Computed values

r2SCAN predicts that a complex of Ti replacing Hf and Zr replacing Hf (TiHf–ZrHf) in monoclinic HfO2 (defect charge of 0) has a net atomic charge from Bader analysis for one O atom 4.0 Å from the center of the defect of -1.32 e, a net atomic charge from Bader analysis for one O atom 4.1 Å from the center of the defect of -1.35 e and a net atomic charge from Bader analysis for one Hf atom 4.1 Å from the center of the defect of 2.65 e.